Simulation summary

wurtzite gallium arsenide in P6$_{3}$mc, sheared by +5.4% between the [0001] and [1-100] axes by v2-sregTM -> threshold energy for strong absorption (10 per micrometer) 2.233 eV, reflectivity at 589 nm 37.54 %, real part of the complex refractive index at 589 nm 4.137, k at 589 nm 0.322, real part of the complex refractive index at 193 nm 1.082, k at 193 nm 2.653 [lab value: unstrained GaAs (F-43m): refractive index = 3.37 (at 1600 nm)]
BiCl$_{3}$ (bismuth chloride) in Pmmn by optPBE-vdW -> threshold energy for strong absorption (10 per micrometer) 3.559 eV, reflectivity at 589 nm 17.72 %, real part of the complex refractive index at 589 nm 2.454, k at 589 nm 0.000, real part of the complex refractive index at 193 nm 1.028, k at 193 nm 1.575
CaSnO$_{3}$ (calcium stannate) in P4/mbm by r²SCAN -> threshold energy for strong absorption (10 per micrometer) 4.485 eV, reflectivity at 589 nm 11.00 %, real part of the complex refractive index at 589 nm 1.992, k at 589 nm 0.000, real part of the complex refractive index at 193 nm 2.438, k at 193 nm 0.459
Cd$_{2}$Zn$_{2}$SeTe$_{3}$ in P-4m2 by mBJ -> threshold energy for strong absorption (10 per micrometer) 2.935 eV, reflectivity at 589 nm 23.63 %, real part of the complex refractive index at 589 nm 2.888, k at 589 nm 0.103, real part of the complex refractive index at 193 nm 1.784, k at 193 nm 2.074